formula	case	functional	remark	EB(Mo 3d5/2) (EF = 0, calibrated to one experimental line) [eV]	ΔEB(Mo 3d5/2) relative to the substrate line [eV]	initial-state component of the Mo 3d5/2 binding energy shift with respect to the substrate line [eV]	final-state relaxation term in BE(Mo 3d5/2) − BE(substrate Mo 3d5/2) [eV]
bare (110)-oriented molybdenum surface	surface Mo atom (bonded to 10 Mo, and to Cl of the adsorbate; level with the adsorbate-free surface's top heavy atom; one of 9 alike) beside reacted SnCl4 (split into Sn (on Mo) and 4 × Cl (on Mo)), coverage 0.89 per nm²	r²SCAN ΔSCF on r²SCAN+rVV10 geometries	its lab check passed, but had no case like this; other products may be lower	227.72	-0.17	-0.03	-0.14